{"compound": "bimolecular gas-phase exchange In(CH₃)₃ + AlI₃ → In(CH₃)₂I + Al(CH₃)I₂", "method": "ωB97X-D3(BJ)", "In-I distance (new bond in the first product) [Å]": 2.66, "In-I Mayer bond order (new bond in the first product)": 0.98, "Hirshfeld charge on the In in the first product [e]": 0.56, "Al-C distance (new bond in the second product) [Å]": 1.93, "Al-C Mayer bond order (new bond in the second product)": 1.14, "Hirshfeld charge on the Al in the second product [e]": 0.44}
{"compound": "the reaction Ta(NH3)Br* → Ta(HBr)(NH2)* on N-terminated ε-TaN(10-11)", "method": "harmonic transition-state theory on rev-vdW-DF2", "remark": "this method missed its lab check on barriers", "log10 of the forward rate constant in s⁻¹ (200 °C)": -5.8, "log10 of the forward rate constant in s⁻¹ (300 °C)": -2.5, "log10 of the forward rate constant in s⁻¹ (400 °C)": -0.1, "log10 of the backward rate constant in s⁻¹ (300 °C)": 9.5}
{"compound": "α-alumina", "space_group": "R-3c", "system": "Ca_Al center, ground-state structure at each charge state q", "method": "r²SCAN", "remark": "not checked against measurements", "transition level above valence band (0/-1) [eV]": 0.42, "pressure coefficient of the transition level's height above the valence band (0/-1) [meV/GPa]": 1, "pressure coefficient of the transition level's depth below the conduction band (0/-1) [meV/GPa]": 49}
{"compound": "one Re atom on defect-free freestanding single-layer GaS", "method": "r2SCAN+rVV10", "remark": "this method missed its lab check", "energy relative to bulk Re (at its deepest site) [eV]": 3.76}
{"compound": "α-PbO₂-type TiO₂ with 2 Er substituted for Ti and 1 O vacancy per 8 formula units", "system": "lowest-energy configuration found, zero stress", "method": "r2SCAN+rVV10", "remark": "this method missed its lab check; the α-PbO2-type cell is probably only metastable; the α-PbO2-type cell is partly reconstructed; these methods wrongly put other TiO2 phases below rutile; the α-PbO2-type cell's phonons weren't tested", "energy relative to the rutile phase [meV per formula unit]": -105.0}
{"compound": "an isolated pair of neutral Ar and Ga atoms", "system": "lowest electronic state found, positive if the Ga end is positive", "method": "scalar-relativistic r2SCAN", "dipole moment (1.8 Å apart) [D]": -4.21, "dipole moment (2 Å apart) [D]": -3.44, "dipole moment (2.2 Å apart) [D]": -2.67, "dipole moment (2.4 Å apart) [D]": -2.00, "dipole moment (2.6 Å apart) [D]": -1.45, "dipole moment (2.8 Å apart) [D]": -1.02}
{"compound": "wurtzite GaN with Li on 2.08% of the cation sites and Zr on 4.17% of the cation sites", "system": "stress-free, one quasi-random Ga45Zr2LiN48 cell, uniform polarization reversal through the layered hexagonal structure", "method": "r2SCAN+rVV10", "mean travel of the anions relative to the cations [Å]": 1.266, "effective charge of an anion over its travel [e]": -2.97}
{"compound": "K–Ir pair (neutral atoms, isolated)", "system": "lowest-energy state found, μ > 0 for Ir(δ+) polarity", "method": "scalar-relativistic r2SCAN", "dipole moment (2.2 Å apart) [D]": -6.66}
{"compound": "α-quartz SiO2", "space_group": "P3221", "system": "C on Si's site next to Ge on Si's site, charge +1, spin 1/2, about C1 symmetry, nucleus: C with 3 O at 1.27 to 1.28 Å, part of the defect, 2.48 Å from the atom with the most spin", "method": "HSE", "principal ¹³C hyperfine value (smallest in size) [MHz]": -0.85, "principal ¹³C hyperfine value (middle in size) [MHz]": -1.07, "principal ¹³C hyperfine value (largest in size) [MHz]": 2.14, "core-polarization part of the isotropic ¹³C hyperfine coupling [MHz]": 0.01}
{"compound": "A15 Mo3Si", "space_group": "Pm-3n", "system": "r2SCAN structure", "method": "HSE06 + Boltzmann transport with a constant relaxation time", "remark": "the same calculation in r2SCAN missed its lab check on Hall coefficients for a constant mean free path; the mean Hall coefficient's sign depends on the scattering that is assumed", "ordinary weak-field Hall coefficient at 295 K (negative if electron-like) [×10⁻¹⁰ m³/C]": 0.445}
{"compound": "thermal ALD of CoSi2 on Si-terminated CoSi2(111) from Co(iPr-amd)2, then SiHCl3, then H2", "system": "doses: 10 Pa for 2 s then 100 Pa for 10 s then 100 Pa for 10 s, with 5 s purges, iPr-amd: N,N'-diisopropylacetamidinate", "method": "a mean-field microkinetic model on r2SCAN+rVV10//rev-vdW-DF2 (worse than guessing on published processes)", "remark": "this model missed its lab check; growth from the precursor alone may be false; the precursor already loosens a ligand as it lands; the model has no sink for the precursor's carbon, so any that stays limits growth; the precursor may be bound too weakly, as this method favours another spin; saturation is unsure, as dense layers rebuild the surface; self-limited growth, off the film's composition, with solid C favoured", "net Co growth per cycle (300 °C) [atoms/nm²]": 0.91, "net Si growth per cycle (300 °C) [atoms/nm²]": 0.70}
{"compound": "single oxygen atom on the (110) face of tungsten", "method": "transition-state theory on PBEsol with r2SCAN+rVV10's prefactor", "remark": "the same calculation in r2SCAN+rVV10 missed its lab check on barriers", "rate per path of hopping in the easiest direction (25 °C) [s⁻¹]": 2400, "rate per path of hopping in the easiest direction (100 °C) [s⁻¹]": 200000, "rate per path of hopping in the easiest direction (250 °C) [s⁻¹]": 2.9e+07, "rate per path of hopping in the easiest direction (400 °C) [s⁻¹]": 4.7e+08}
{"compound": "polar orthorhombic (Pca21) ZrO2 with Sr on 6.25% of the cation sites and compensating vacancies on 3.12% of the O sites", "system": "(111) film at 0% biaxial strain, one quasi-random Zr30Sr2O62 cell", "method": "r2SCAN+rVV10", "remark": "not checked against measurements", "lattice constant a [Å]": 5.292, "lattice constant b [Å]": 5.066, "lattice constant c [Å]": 5.135}
{"compound": "F_O defect in a-Ga-Zn-O (Ga/Zn = 1/5)", "system": "O site, first-shell Zn at 1.90, 1.95, 1.99 and 2.06 Å in the undefected cell", "method": "HISS", "remark": "a learned potential made the glass; not checked against measurements; one site in one model", "reaction energy of filling the O vacancy (negative if favourable) (from ½F2, charge 0 when empty and +1 when filled, Fermi level at the conduction band minimum) [eV]": -3.99, "reaction energy of filling the O vacancy (negative if favourable) (from ½F2, charge +2 when empty and +1 when filled, Fermi level at the conduction band minimum) [eV]": -5.39}
{"compound": "copper", "space_group": "Fm-3m", "system": "foreign Mo atom on the (111) crystal face, (332) vicinal, no reconstruction, step B (close-packed, triangular microfacet), 11.7 Å terraces, 1 Mo/7.6 Å of step, vs. first-layer Mo_Cu at mid-terrace", "method": "GGA-PBEsol", "remark": "not checked against measurements", "site energy (in place of a step-edge Cu atom) [eV]": 0.44, "site energy (in place of a top-layer Cu atom at the step's foot) [eV]": -0.40, "site energy (attached to the step as an adatom, with the extra Cu atom at the bulk's energy) [eV]": 1.14, "site energy (as an adatom on the terrace, with the extra Cu atom at the bulk's energy) [eV]": 2.06}
{"compound": "freestanding (101)-oriented tetragonal Hf₀.₅Zr₀.₅O₂ (P42/nmc) thin film with a thickness of 6 cation layers", "system": "indexed on a 3.6 × 3.6 × 5.2 Å cell, Hf and Zr in alternate planes, bare, doped with 2 La for Hf and 1 O vacancy per 45 Å² cell, dopants in the second cation layer", "method": "r2SCAN+rVV10", "remark": "not checked against measurements; the doped film is only metastable; the k-mesh can miss a band edge", "ionisation energy (face near the dopants) [eV]": 5.82, "ionisation energy (far face) [eV]": 7.14, "electron affinity (face near the dopants) [eV]": 2.19, "electron affinity (far face) [eV]": 3.51, "computed band gap (counting any surface states) [eV]": 3.63}
{"compound": "polar orthorhombic ZrO₂ (space group Pca2_1) with 6.25% of the cations replaced by Ga and 3.12% of the anions replaced by F", "system": "zero external stress, one Zr₃₀Ga₂O₆₂F₂ SQS supercell, one domain, index 1 for the long axis and 3 for the polar axis, pointing along P relative to fluorite", "method": "DFT-LDA", "remark": "not checked against measurements", "piezoelectric constant e33 [C/m²]": -1.81, "piezoelectric constant e31 [C/m²]": -1.59, "piezoelectric constant e32 [C/m²]": -1.78, "piezoelectric constant e15 [C/m²]": -0.38, "piezoelectric constant e24 [C/m²]": 0.83}
{"compound": "Si(100)-(2×1) passivated with one H per dimer atom (two per dimer) at an adsorbed HF coverage of 1.7 per nm²", "system": "A = 1.18 nm² per surface cell", "method": "RPBE//r2SCAN+rVV10", "remark": "a rebuilt layer, which a real surface needn't reach; r2SCAN+rVV10 missed its lab check on level shifts", "shift of the vacuum level from the unmodified surface (against the potential deep in the slab) [eV]": 0.20}
{"compound": "Cl-terminated Si₀.₅Ge₀.₅(100)-(2×1) with one Cl per dimer atom", "system": "etch step (*Ge)(*Si)GeCl2 + Cl2(g) → (*Si)GeCl3 + *GeCl (Cl2 breaking the Ge-Ge back bond; once the site has reacted with 1 Cl2), at the Ge that starts bonded to Cl at 2.18, Cl at 2.27, Si at 2.44 and Ge at 2.52 Å, whose 2.52 Å bond breaks, 1.22 nm² cell", "method": "RPBE//r2SCAN+rVV10", "remark": "r2SCAN+rVV10 missed its lab check on barriers; a lower path may exist; includes the strain of a crowded layer; one random arrangement of the alloy", "activation barrier (from the adsorbed state) [eV]": 0.84, "transition-state energy (relative to the separated reactants) [eV]": 1.32, "reverse barrier [eV]": 1.87, "overall barrier (largest rise from any state to a later one) [eV]": 1.32}
{"compound": "H interstitial in 3:1:1 (In:Ga:Zn) amorphous In-Ga-Zn oxide", "system": "mean over the 3 sites having 1 In and 1 Ga as neighbours", "method": "HSE", "remark": "a learned potential made the glass; not checked against measurements; in r2SCAN it would probably ionise first at some sites", "lowest single-hop barrier (charge -1, H moves among the metals) [eV]": 0.90}
{"compound": "reaction Mo(N(CH3)2)* + O* → Mo(CH3NCH2)* + OH* on Mo(110)", "method": "optB88-vdW//rev-vdW-DF2", "remark": "this method puts whole depositions too far uphill", "reaction energy (each species adsorbed separately) [eV]": 0.48}
{"compound": "free-standing single layer of 1T-SnS₂ with one adsorbed indium atom", "method": "r2SCAN+rVV10", "remark": "depends on the cell's size; not checked against measurements", "formation energy when neutral (from solid In) [eV]": 0.27}
{"compound": "amorphous oxide with a metal composition of In:Ga:Zn = 10:1:1", "system": "O atom (bonded to 3 In and 1 Zn; 3.86 Å from the defect) at interstitial H (charge +1; as a hydroxyl; nearest metals In at 2.6 Å, In at 2.7 Å, In at 2.7 Å, Ga at 2.9 Å and In at 3.0 Å)", "method": "r²SCAN", "remark": "such values missed their lab check; a learned potential made the glass", "quadrupole coupling C_Q of ¹⁷O [MHz]": -1.96, "field-gradient asymmetry η": 0.72}
{"compound": "gaseous Hf(NHMe)(NMe2)3", "method": "PBE0-D3(BJ)", "dipole moment [D]": 0.37, "HOMO energy [eV]": -5.71, "computed HOMO-LUMO gap [eV]": 5.41, "zero-point energy [kJ/mol]": 779.0, "standard entropy at 298 K [J/(mol K)]": 613, "harmonic wavenumber of the strongest infrared band [cm-1]": 2962}
{"compound": "TaOCl₂(OH)₃²⁻ ion in water solution", "system": "distorted octahedral, S = 0", "method": "ωB97M-V/SMD//B3LYP-D4 with no outer waters", "intrinsic atomic orbital charge on Ta [e]": 1.75, "mean intrinsic atomic orbital charge per Cl ligand [e]": -0.70, "mean intrinsic atomic orbital charge per hydroxide ligand [e]": -0.51, "intrinsic atomic orbital charge on the oxo ligand [e]": -0.82, "intrinsic atomic orbital charge on the most positive H [e]": 0.385}
{"compound": "In₂O₃(111) (bixbyite, Ia-3, fluorinated surface, 3.4 F/nm²)", "system": "reaction In(HCOO)2* + F* → In vacancy + InF(HCOO)2(g) at a top In atom (originally bonded to 3 O and 3 F), A = 1.78 nm² per surface cell", "method": "rev-vdW-DF2//r2SCAN+rVV10", "remark": "not checked against measurements; a state may be metastable", "desorption energy of the etch product [eV]": 4.40}
{"compound": "gaseous NiO2", "system": "name: nickel dioxide", "method": "binary-encounter-Bethe (BEB) theory on Hartree-Fock orbitals with an ωB97M-V threshold", "remark": "not checked against measurements; Hartree-Fock's electronic state may differ from DFT's; a ground state's spin is unsure", "total electron-impact ionization cross section at 100 eV [Å²]": 5.30, "total electron-impact ionization cross section at 200 eV [Å²]": 4.89, "total electron-impact ionization cross section at 500 eV [Å²]": 3.33, "total electron-impact ionization cross section at 1000 eV [Å²]": 2.17}
{"compound": "O interstitial in 2:1:1 (In:Ga:Zn) amorphous In-Ga-Zn oxide", "system": "at a site where it rests at charge 0 as a peroxide ion, with O bonded to In at 2.25 Å, In at 2.27 Å, In at 2.28 Å, and O bonded to In at 2.15 Å, In at 2.59 Å, Fermi level at the conduction band minimum, against ½O2", "method": "DD-PBE0", "remark": "a learned potential made the glass; not checked against measurements, and a related check on crystals missed; a single hole may be bound too weakly; one site in one model; a lower form of another sort isn't counted", "formation energy (charge -1) [eV]": -0.26}
{"compound": "aq. Br₂ oxidation of In(OH)₂(H₂O)-AsH₂ (In-As bond, InAs cluster model)", "system": "reactants plus 3 explicit H2O, etchant conc. 1 M, multistep oxidative route", "method": "B3LYP-D4/C-PCM", "remark": "this method missed its lab check; another path, with a much lower barrier, may be taken instead; rough, as its top isn't a saddle; the metal has fewer neighbors than in many solids, so may react far more easily than its film; the metal may hold too few waters; ωB97M-V's barriers on metals are below measured ones", "Gibbs energy rise at 25 °C (between the two points that set ωB97M-V's barrier) [kJ/mol]": -3.4}
{"compound": "gaseous Ni(CH2CHCH2)Cp", "system": "10 Pa in 100 Pa of N2", "method": "unimolecular rate theory on ωB97M-V//PBE0-D3(BJ)", "remark": "this method missed its lab check on main-group rates; the fastest channel needs a change of spin, so may be far slower", "log10 of an upper bound on the total one-step unimolecular decomposition rate in s⁻¹ (100 °C)": -14.5, "log10 of an upper bound on the total one-step unimolecular decomposition rate in s⁻¹ (200 °C)": -7.3, "log10 of an upper bound on the total one-step unimolecular decomposition rate in s⁻¹ (300 °C)": -2.6, "log10 of an upper bound on the total one-step unimolecular decomposition rate in s⁻¹ (400 °C)": 0.7, "temperature at which an upper bound on the total one-step unimolecular decomposition rate reaches 0.01 s⁻¹ [°C]": 315}
{"compound": "gaseous GaCl2I", "system": "name: dichloroiodogallium", "method": "CCSD(T)//ωB97X-D3(BJ)", "vertical ionization energy [eV]": 10.28}
{"compound": "a-InGaZnO₄", "system": "Ga atom (neighbours O at 1.84, 1.85, 1.88 and 1.88 Å; H at 2.18 Å; nearest metal Zn at 2.85 Å; 2.18 Å from the defect) at interstitial H (charge 0; as H on metal; nearest metals Zn at 1.7 Å, Ga at 2.2 Å, Zn at 2.8 Å, Ga at 2.8 Å and Ga at 3.0 Å)", "method": "HSE06 on r2SCAN geometries", "remark": "a learned potential made the glass; this form is never the stable one in HSE06", "net s spin on the atom (in its PAW sphere) [electrons]": -0.004, "net p spin on the atom (in its PAW sphere) [electrons]": -0.002, "net d spin on the atom (in its PAW sphere) [electrons]": 0.007}